Within RPBE//rev-vdW-DF2, the reaction CH2CH* + O* → CH2C* + OH* on Mo(321) (remark: not checked against measurements) is found to have a reaction energy (each species adsorbed separately) of 0.10 eV.